First-principles data

Within optB88-vdW, orthorhombic Lu4CS2 in Cmmm is found to have an E_f of -1.44 eV atom⁻¹.
Within Stillinger-Weber (force field), rhombohedral CdHg6Te7 in R3m is found to have an elastic constant C44 of 13.63 GPa, an isotropic Poisson ratio (VRH) of 0.340, a polycrystalline longitudinal elastic wave velocity vl of 2.838 km/s, an isotropic aggregate VS of 1.396 km/s and a θD^el of 144.5 K.
tetragonal BeAg2TiSe4 in I-4 was studied in r²SCAN+rVV10, where its E_f equals -0.68 eV atom⁻¹.
rhombohedral CdAlAsS in R3m (fixed CdGaAsS cell) was studied in LDA (remark: without LO-TO splitting), where its top zone-centre optical mode equals 408 cm-1.
Within r2SCAN, tetragonal Sc2S in P4/nmm is found to have a cell volume per atom of 20.5 A^3/atom.
rhombohedral LiAlC2O6 in R-3 was studied in PET-OMat-S (machine-learned potential) (remark: without LO-TO splitting), where its top zone-centre optical mode equals 1412 cm-1.
monoclinic Hf2ZrTi3N6 in C2/m (P = 3 GPa) was studied in PBEsol, where its cell volume per atom equals 10.3 A^3/atom.
Cd8S2Te3Se3 in P1 was studied in LDA (remark: doubtful: it includes the strain energy of another functional's geometry), where its E_f equals -0.47 eV atom⁻¹.